Calculated properties

| Compound | System | Theory | Remark | Result |
|---|---|---|---|---|
| α-cristobalite SiO2(101) with 4.9 single silanols per nm² | reaction Y-O-H* + InMe3 → Y-O-InMe2* + CH4 (next cycle's ligand exchange; following O-H* + YCp3 → O-Y(C5H5)2* + CpH and then O-Y(C5H5)2* + H2O → O-Y(C5H5)(OH)* + CpH and then O-Y(C5H5)(OH)* + H2O → O-Y(OH)2* + CpH; the grafted Y is bonded to three O and one OH of the surface), 1.63 nm² cell | HSE06-D3(BJ)//r2SCAN+rVV10 | not checked against measurements; a surface group had already gained or lost an atom, unlike in the equation; the reference surface relaxed to a lower form; the starting fragment isn't quite the equation's | initial-state adsorption energy ΔE_ads (negative if energetically favourable) -1.21 eV; E_rxn (non-interacting reactants to non-interacting products) -1.00 eV; ΔE_rxn (separated reactants → separated products, best site found) -1.37 eV; pre-desorption reaction energy E_rxn (vs. separated reactants) -1.12 eV; energy required to desorb the gaseous product 0.12 eV |
| bare Si(100), with buckled dimers (p(2×2)) | reaction TaCl5 → TaCl4* + Cl* (dissociative adsorption), 1.18 nm² cell | RPBE//r2SCAN+rVV10 | not checked against measurements | initial-state adsorption energy ΔE_ads (negative if energetically favourable) 0.02 eV; relative energy of the product (non-interacting reactants taken as zero) -1.06 eV; reaction energy from infinitely separated reactants to the product, best site found -0.91 eV |